DFT results

At the r2SCAN-D4/SMD//B3LYP-D4 with no outer waters level, the complexation of aqueous [Si(OH)4] by C2H4O2 to form [Si(C2H3O2)(OH)3] with loss of H2O (ligand, in any protonation state: acetate) (remark: not checked against measurements, and ωB97M-V/SMD's mean absolute error on binding constants is 8.1 log units) shows a decadic logarithm of Keq at 25 °C of -3.5.
According to ωB97M-V//ωB97X-D3(BJ), the gas-phase ion-pair formation e⁻ + ZnMe(tBu) → ZnMe⁻ + tBu⁺ + e⁻ (remark: not checked against measurements) has a thermochemical threshold at 0 K of 8.35 eV.
According to r2SCAN+rVV10, the reaction HfCl4 → HfCl3* + Cl* at a full inhibitor layer of 3-hexyne (bound by hexyne → C6H9* + ½ H2; 3.2 per nm²) on Ru(0001) (clean surface) (cell footprint 1.57 nm²) (remark: an unconfirmed saddle) has a reacting Hf–Cl bond distance at the saddle point of 3.20 Å and a reacting Cl–Ru bond distance at the saddle point of 2.95 Å.
According to r2SCAN on r2SCAN+rVV10 geometries, a C atom (in C4H4; bonded to H and C, and to 2 W of the surface) of reacted thiophene (split into C4H4 (on W) and S (on W)) on bare W(110) slab (at a coverage of 0.88/nm²) (remark: other products may be lower) has a ground-state Bader charge of C of -0.48 e, a Bader charge of C with the core hole (hole charge included) of -1.30 e and a number of electrons gained by the adsorbate on core-hole formation from Bader analysis, which overestimates the charge transfer of 0.90.
At the HSE06 level, a pair made of an aluminum vacancy and carbon on the aluminum site in alpha-Al2O3 (charge -1, spin 1/2, about C1 symmetry, nucleus: Al with 6 O at 1.89 to 1.95 Å, part of the defect, 5.84 Å from the atom with the most spin) shows a ²⁷Al CQ of 3.97 MHz, a ηQ of 0.01 and a N↑ − N↓ in the atom's Voronoi cell of 0.000 electrons.
At the HSE06 level, osmium on the indium site in cubic In2O3 (lowest-energy configuration for each charge state) (remark: not checked against measurements) shows a relaxation volume for q = +1, EF at the VBM of -5.0 Å³ and a defect relaxation volume in charge state +1 at EF = E_CBM of 0.9 Å³.
At the r2SCAN level, wurtzite GaN with 16.7% B on the cation sublattice ((0001) film, +3% biaxial strain, one Ga40B8N48 SQS, single-domain) (remark: not checked against measurements) shows a C11 of 325 GPa, a C12 of 92 GPa, a C13 of 92 GPa, a C33 of 385 GPa and a C44 of 111 GPa.
According to PBE0-D3(BJ)//ωB97X-D3(BJ), dissociative ionization of gaseous WO2I into WO2 + I⁺ + 2 e⁻ by electron impact (remark: not checked against measurements; includes a large, rough spin-orbit shift) has a thermochemical threshold at 0 K of 13.89 eV.
At the r2SCAN level, NiSi (MnP-type), (110) twin boundary, Ag on Ni site (area per solute atom of 0.68 nm²) (remark: not checked against measurements) shows a segregation energy at the most stable site, relative to a substitutional site in bulk NiSi (negative = favorable segregation) of -0.40 eV.
According to LAK + Landauer transport, the asymmetric 48.2° grain boundary (5 -7 1)/(-1 -1 1) (Σ15) in fluorite AuAl2 (remark: the same calculation in r2SCAN missed its lab check on pure metals' clean boundaries) has a RA product of 1.46 fΩ m², an average probability that an electron coming from the (5 -7 1) grain is reflected of 51.0 %, an average probability that an electron coming from the (-1 -1 1) grain is reflected of 53.1 % and a specific Landauer conductance (per unit area) of 0.3560 ×10¹⁵ S/m².
At the harmonic transition-state theory on rev-vdW-DF2 level, scission of surface-bound CH2C(CH)O into surface-bound CH2CO and CH on Ir(111) (remark: this method missed its lab check on barriers) shows a lg(k_fwd/s⁻¹) at 200 °C of 8.9, a lg(k_fwd/s⁻¹) at 300 °C of 9.6, a lg(k_fwd/s⁻¹) at 400 °C of 10.1 and a lg(k_rev/s⁻¹) at 300 °C, site-normalised, unit coverages of 3.1.
At the LAK on r2SCAN geometries level, a Zn atom (bonded to 5 O; 3.84 Å from the defect) at interstitial H (charge -1; as H on metal; nearest metals Zn at 1.6 Å, Zn at 1.8 Å, Zn at 1.9 Å, Zn at 3.3 Å and Zn at 3.4 Å) in non-crystalline Ga-Zn oxide of metal composition Ga:Zn = 1:5 (remark: such values missed their lab check; a learned potential made the glass; usually not the lowest form at this charge) shows a zinc-67 quadrupolar coupling C_Q of -16.6 MHz.
At the r2SCAN on HSE06 geometries level, tin on the zinc site in zincite (ZnO) (charge +1, spin 1/2, about C3v symmetry, nucleus: O with 4 Zn at 1.96 to 1.99 Å, 3.79 Å from the atom with the most spin, mean of 9 alike) (remark: probably depends on the cell's size) shows a ¹⁷O quadrupolar coupling constant CQ of -0.35 MHz and a N↑ − N↓ in the atom's Voronoi cell of 0.009 electrons.
At the r2SCAN on r2SCAN+rVV10 geometries level, the reaction Si-OH + H2 → Si-H + H2O of one molecule with one Si-OH bond in a-SiO2 with OH:Si = 1:6 (Si36O75H6 cell) (at one 1.62 Å bond selected for a low transition-state energy, attacked Si coordinated by 4 O, leaving O by 1 H and 1 Si, Si–O–H angle 118°) (remark: barely checked against measurements; the glass is a bond-switching model; probably about 0.2 eV too low, to judge by coupled cluster on molecules) shows an ETS (vs. free gas + empty glass) of 2.28 eV and an activation energy relative to the molecule's lowest-energy state next to the bond of 2.16 eV.
According to scalar-relativistic r2SCAN, an isolated neutral N–Rb atom pair (projectile: Rb, target: N at rest, energy: lab frame, scattering: classical, potential: repulsive part, state: lowest found) (remark: not checked against measurements) has a nuclear stopping cross section at 710 eV of 442 eV Å², a nuclear stopping cross section at 2131 eV of 784 eV Å², a nuclear stopping cross section at 7102 eV of 1210 eV Å² and a nuclear stopping cross section at 21305 eV of 1580 eV Å².
At the HSE06 level, an O vacancy holding one H (charge 0; as H on metal; the missing O was bonded to 3 In and 1 Ga; nearest metals Ga at 1.6 Å, In at 2.3 Å, In at 2.5 Å, In at 3.6 Å and Ga at 3.8 Å) in non-crystalline In–Ga–Zn oxide with [In]:[Ga]:[Zn] = 3:1:1 (remark: not checked against measurements; a learned potential made the glass; it may ionize in a larger cell) shows an energy relative to the average of the two neighboring charge states (positive if this form is never stable) of 1.27 eV.